Computed values

At the r²SCAN level, BiLa6Se3 (space group P21/m, monoclinic) shows a modulus of rigidity of 23 GPa and an E of 60 GPa. At the r²SCAN level, RhNi3Si2 (space group Pmc21, orthorhombic) shows a bulk modulus B0 of 225 GPa. At the r²SCAN level, the (10-10) surface of Ba3MgRu2O9 (space group P63/mmc) shows an ionisation energy of 3.34 eV. At the r²SCAN level, the (201) surface of GaZnMn6N2 (space group P4/mmm, tetragonal) shows a surface energy of 1.43 J m-2.